Computed values

r²SCAN with HSE06 band edges predicts that N incorporated on the O sublattice (N(O)) in tilasite (CaMg(AsO₄)F) (site 8f at 0.11 0.22 0.62, in the growth that favours it most) has a defect formation energy at the valence band maximum (q = +2) of -0.08 eV.
r²SCAN with HSE06 band edges predicts that F incorporated on the O sublattice (F(O)) in LiNb₃O₈ in Cmcm, no. 63 (site 4c at 0 0.92 0.25, in the growth that favours it most) (remark: further charges may be stable) has a defect formation energy at the valence band maximum (q = +1) of -3.25 eV and a defect formation energy at the valence band maximum (q = 0) of 0.72 eV.
r²SCAN with HSE06 band edges gives Mn incorporated on the Cu sublattice (Mn(Cu)) in AgCuHgSiS₄ in I-4, no. 82 (in the growth that favours it most) (remark: further charges may be stable) a defect formation energy at the valence band maximum (q = +1) of -0.57 eV.
r²SCAN with HSE06 band edges predicts that F incorporated on the O sublattice (F(O)) in HgCdO₂ in C2/m, no. 12 (in equilibrium with the phases into which the crystal would decompose) (remark: further charges may be stable; The perfect crystal gains by a distortion that a defect or a carrier set off in another calculation, so it is probably unstable at 0 K, and these numbers are for the undistorted form) has a defect formation energy at the valence band maximum (q = +1) of -0.49 eV.
r²SCAN with HSE06 band edges predicts that an In interstitial (Inᵢ) in Rh2O3(II)-type In₂O₃ (in the growth that favours it most) (remark: further charges may be stable) has a defect formation energy at the valence band maximum (q = +2) of -1.06 eV and a defect formation energy at the valence band maximum (q = +1) of 1.36 eV.
r²SCAN+rVV10 with HSE06 band edges gives interstitial Sn in Sn(IO3)4 in P-1 (in equilibrium with the phases into which the crystal would decompose) (remark: further charges may be stable) a defect formation energy at the valence band maximum (q = +3) of -0.67 eV and a defect formation energy at the valence band maximum (q = +2) of 0.96 eV.
r²SCAN with HSE06 band edges gives Al incorporated on the Hf sublattice (Al(Hf)) in hafnon (HfSiO₄) (in the growth that favours it most) a defect formation energy at the valence band maximum (q = +1) of 3.15 eV, a defect formation energy at the valence band maximum (q = 0) of 3.53 eV and a defect formation energy at the valence band maximum (q = -1) of 4.91 eV.
r²SCAN with HSE06 band edges gives S incorporated on the O sublattice (S(O)) in SrNb₂O₄ in Pbcm, no. 57 (site 4d at 0.49 0.65 0.25, in the growth that favours it most) a defect formation energy at the valence band maximum (q = 0) of 0.64 eV.
r²SCAN with HSE06 band edges predicts that interstitial O in CaBi2O4 in C2/c (in the growth that favours it most) has a defect formation energy at the valence band maximum (q = +1) of 0.55 eV.
r²SCAN with HSE06 band edges gives W on Sc's site in ScWN3 in P21/m (in equilibrium with the phases into which the crystal would decompose) a defect formation energy at the valence band maximum (q = +1) of -0.30 eV.
r²SCAN with HSE06 band edges predicts that Tb incorporated on the Ba sublattice (Tb(Ba)) in Ba₃Te₂O₉ in P6₃/mmc, no. 194 (site 2c at 1/3 2/3 0.25, in the growth that favours it most) has a defect formation energy at the valence band maximum (q = +1) of -0.52 eV.
r²SCAN with HSE06 band edges predicts that an O interstitial (Oᵢ) in BaPdTeO₆ in P312, no. 149 (in equilibrium with the phases into which the crystal would decompose) has a defect formation energy at the valence band maximum (q = +1) of 0.90 eV.